Simulation summary

We ran r²SCAN+rVV10 on polar o-ZrO<sub>2</sub> with 6.25% of the cations replaced by Mg and 3.12% of the O sites left vacant as compensation (clamped to the polar phase's (001) plane at -2% biaxial strain, in its own lowest orientation, one quasi-random Zr30Mg2O62 cell) (remark: not checked against measurements) and found that its total energy referenced to the monoclinic film is 2.7 meV per formula unit.

When Ga:ZrO<sub>2</sub> in the antipolar Pbca phase, 12.5 cation% Ga, with compensating V_O on 3.12% of O sites (clamped to the polar phase's (001) plane at +2% biaxial strain, in its own lowest orientation, one quasi-random Zr28Ga4O62 cell) is calculated with DFT (LDA) (remark: not checked against measurements), the total energy referenced to the monoclinic film is 66.1 meV per formula unit.